{"compound": "Si(100)-p(2×2) + 13.5 S/nm², adsorbed on the bare buckled-dimer surface", "system": "reaction H2S(g) → S(surface) + H2(g), 1.18 nm² slab cell", "method": "r2SCAN+rVV10", "remark": "this method missed its lab check on metals; a rebuilt layer, which a real surface needn't reach", "cumulative average reaction energy up to this coverage, starting from zero [eV]": -1.37}
{"compound": "fluorinated anatase TiO₂(101) slab with 5.2 terminal F nm⁻² and 5.2 bridging F nm⁻², in which 1.7 O nm⁻² have been exchanged, each for 2 F", "system": "reaction O(surface) + F2(g) → 2 F(surface) + 1/2 O2(g), 1.16 nm² slab cell", "method": "RPBE//r2SCAN+rVV10", "remark": "not checked against measurements; a rebuilt layer, which a real surface needn't reach", "cumulative average reaction energy up to this coverage, starting from zero [eV]": -3.74}
{"compound": "initially clean rutile GeO₂(110) with 8.4 O atoms per nm² each replaced by 2 F atoms", "system": "reaction O(surface) + 2 HF(g) → 2 F(surface) + H2O(g), 1.07 nm² slab cell", "method": "HSE06//r2SCAN+rVV10", "remark": "not checked against measurements; sensitive to the slab's thickness", "cumulative average reaction energy up to this coverage, starting from zero [eV]": -0.80, "incremental reaction energy, averaged from 5.6 per nm² up to this coverage [eV]": -0.48}
{"compound": "initially bare Au(100), after adsorbing 0.7 Cl per nm²", "system": "reaction HCl(g) → Cl(surface) + 1/2 H2(g), 1.34 nm² cell", "method": "rev-vdW-DF2//r2SCAN+rVV10", "remark": "r2SCAN+rVV10 missed its lab check", "cumulative average reaction energy up to this coverage, starting from zero [eV]": -0.44}